compound	system	method	remark	thermochemical reaction threshold ΔE(0 K) [eV]
the gas-phase dissociative electron attachment e⁻ + As(NEtMe)2(OH) → As(NEtMe)(OH) + NEtMe⁻	-	r2SCAN-D4//ωB97X-D3(BJ)	not checked against measurements	1.79
gas-phase dissociative ionization e⁻ + PdCl2(tmeda) → PdCl2⁺ + tmeda + 2 e⁻	tmeda: tetramethylethylenediamine	B2GP-PLYP-D3(BJ)//ωB97X-D3(BJ)	not checked against measurements	14.21
gas-phase dissociative ionization e⁻ + ScEt2(NH2) → ScEt(NH2)⁺ (rearranged) + C2H5 + 2 e⁻	-	CCSD(T)//ωB97X-D3(BJ)	not checked against measurements	8.52
gas-phase ion-pair formation e⁻ + Ni(MeCp)(OH) → Ni(OH)⁺ + MeCp⁻ + e⁻	-	CCSD(T)//ωB97X-D3(BJ)	not checked against measurements	10.59
gas-phase dissociative ionization e⁻ + B(NH2)(NHtBu)2 → B(NHtBu)2⁺ + NH2 + 2 e⁻	-	r2SCAN-D4//ωB97X-D3(BJ)	not checked against measurements	9.75
gas-phase dissociative ionization e⁻ + Se(NEt2)(OH) → Se(NEt2)⁺ + OH + 2 e⁻	-	PBE0-D3(BJ)//ωB97X-D3(BJ)	not checked against measurements	9.99
gas-phase dissociative ionization e⁻ + YEt2(NH2) → YEt2 + NH2⁺ + 2 e⁻	-	PBE0-D3(BJ)//ωB97X-D3(BJ)	not checked against measurements	15.21
gas-phase dissociative ionization e⁻ + YCl2(OtBu) → YCl2 + OtBu⁺ (rearranged) + 2 e⁻	-	PBE0-D3(BJ)//ωB97X-D3(BJ)	not checked against measurements	10.89